Computed values

Ba$_{2}$GeTeSe$_{5}$ [Cmc2$_{1}$] | r2SCAN+rVV10 | Ba 5p electron count per atom (filled states): 6.0 | band center ε_5p − E$_{F}$ of occupied Ba states: -13.19 eV | Ge 4s electron count per atom (filled states): 1.5 | band center ε_4s − E$_{F}$ of occupied Ge states: -8.78 eV | Ge 4p electron count per atom (filled states): 2.3 | Te 5s electron count per atom (filled states): 1.9
RbBiH$_{2}$F$_{8}$ [P$\bar{1}$] | r2SCAN+rVV10 | atomic volume: 14.6 Å3/atom
TaNbZn [Cmme] | r²SCAN | Nb quadrupolar coupling magnitude: 33.9 MHz | highest Nb NQR frequency: 5.41 MHz | EFG V$_{zz}$ (Zn): -3.65 ×10²¹ V/m² | Zn quadrupolar asymmetry parameter η$_{Q}$: 0.23 | Zn quadrupolar coupling magnitude: 10.8 MHz | highest Zn NQR frequency: 3.20 MHz
CsCaI$_{2}$Cl [P4/mmm] | r2SCAN+rVV10 | average electron effective mass: 0.58 m_0
Ni$_{3}$P (trinickel phosphide) [Pnma] | r²SCAN | average Bader charge of Ni: 0.14 e | average Bader charge of P: -0.43 e
Ag$_{2}$MgFeF$_{7}$ [Imma] | r2SCAN+U | EFG V$_{zz}$ (Mg): -1.06 ×10²¹ V/m² | Mg quadrupolar asymmetry parameter η$_{Q}$: 0.15 | Mg quadrupolar coupling magnitude: 5.12 MHz | highest Mg NQR frequency: 1.53 MHz | EFG V$_{zz}$ (Fe): 2.20 ×10²¹ V/m² | Fe quadrupolar asymmetry parameter η$_{Q}$: 0.37
Rh5ZnGa6 [Immm] | r²SCAN | ρλ along the worst axis: 33.5 ×10⁻¹⁶ Ω m²
FeIrS4 [P21/c] | r²SCAN | μ_0M_s: 0.058 T | spin polarization of the density of states at the Fermi level: 55 %
NiNp$_{3}$O$_{10}$ [P$\bar{1}$] | r²SCAN | effective mass of holes in a direction inclined at 22° to [1$\bar{1}$0]: 49 m_0
CaLaPt4Sn2 [P-6m2] | r²SCAN | Sn 5s electron count per atom (filled states): 1.4 | band center ε_5s − E$_{F}$ of occupied Sn states: -8.04 eV | Sn 5p electron count per atom (filled states): 2.8 | band center ε_5p − E$_{F}$ of occupied Sn states: -3.61 eV
CeVBr6 [C2/m] | r2SCAN+U+rVV10 | m$_{h}$* (∥ layers): 2.0 m_0 | m$_{dh}$*: 1.6 m_0 | effective density of states for holes at T = 300 K: 4.9e+19 cm⁻³ | splitting between the top valence band and the next same-spin band: 0.05 eV | magnitude of the VBM offset between spin channels: 0.99 eV
TmPtSb [F-43m] | r2SCAN shifted to the HSE06 gap (remark: 4f levels left out) | static refractive index n(0): 4.06 | electronic part of the relative permittivity (ε$_{el}$): 16.5 | optical constant n at 589 nm: 4.66 | photon energy at which the direct absorption coefficient reaches 1 μm⁻¹: 0.66 eV | calculated absorption threshold measured from the band-gap energy: 0.05 eV | photon energy at which the direct absorption coefficient reaches 10 μm⁻¹: 1.47 eV
Zr$_{4}$O [Pm$\bar{3}$m] | r²SCAN | ratio of absorption cross-section to particle volume for a small sphere suspended in water at wavelengths of 400 to 700 nm: 14 μm²/μm³ | ratio of absorption cross-section to particle volume for a small sphere suspended in water at wavelengths of 700 to 1350 nm: 4.4 μm²/μm³
MoNi$_{2}$Rh [Pnma] | r²SCAN | shear modulus μ: 96.5 GPa | elastic modulus: 258 GPa | ν: 0.34 | density ρ: 10.6 g/cm3 | bulk modulus B: 266 GPa | A$_{U}$: 0.34
C$_{8}$H$_{7}$BF$_{4}$O$_{2}$Si [P$\bar{1}$] | r2SCAN+rVV10 shifted to the HSE06 gap | static refractive index n(0): 1.64 | electronic part of the relative permittivity (ε$_{el}$): 2.68 | optical constant n at 589 nm: 1.67 | long-wavelength refractive-index anisotropy: 0.261 | optical anisotropy Δn (589 nm): 0.294 | reciprocal dispersive power: 27
CsV2P5O16 [Pc] | r2SCAN+U | P–O nearest-neighbor distance: 1.48 Å | V–O nearest-neighbor distance: 1.92 Å | Cs–O nearest-neighbor distance: 3.13 Å